Computed values

crystal; space group; case; method; result
Ti3Pb; P63/mmc; +1.2% biaxial strain in the (0001) plane; DFT (PBEsol); electronic DOS in a window of about ±0.4 eV centered on the Fermi energy 1.285 states/eV per atom
Zn2SSe(11-20) slab; P3m1; thickness t = 5.8 Å; DFT-LDA; valence band maximum below the vacuum level 6.3 eV
Co2PtAl(110) slab; Pmmm; thickness t = 8.5 Å; revPBE; "electronic DOS in a window of about ±0.2 eV centered on the Fermi energy 1.289 states/eV per atom; spin polarization near the Fermi level -66.49 %; maximum site-projected spin moment 1.539 Bohr magnetons"
magnesium oxide; -; V_Mg^{×}, 32-site supercell, μ_O at the O-rich limit; DFT (PBEsol); ΔEf 3.0 eV